Calculated properties

Mg2SeS (R3m, no. 160); DFT-r2SCAN; lattice thermal conductivity along the most conductive direction at 300 K (BTE, r2SCAN): 22.38 W/(m·K); r2SCAN gain in phonon thermal conductivity at 300 K with all elements monoisotopic: 7.1 %
Ca3(BO3)2 (R-3c); r2SCAN, harmonic; frequency of the lowest-lying optic mode at the Brillouin-zone centre (r²SCAN, imaginary taken as negative): 78 cm⁻¹; highest Γ-point phonon frequency without LO-TO splitting (r2SCAN): 1275 cm⁻¹; lowest r2SCAN phonon frequency at zone-boundary points q = G/2 (negative if imaginary): 30 cm⁻¹; wavenumber of the largest imaginary mode at the r²SCAN level (written as negative, 0 if absent): 0 cm⁻¹; upper limit of the r2SCAN phonon spectrum: 1370 cm⁻¹; centre of gravity of the r²SCAN vibrational density of states: 481 cm⁻¹
BeCdGe2P4 (I-4, no. 82); TASK; calculated E_g,dir^TASK − E_g,fund^TASK: 0.31 eV
RbGd2CuSe4 (Cmcm, no. 63); DFT-r2SCAN; crystal density: 6.00 g/cc; formation energy with respect to competing phases: -31 meV atom⁻¹; cohesion energy: 4.59 eV atom⁻¹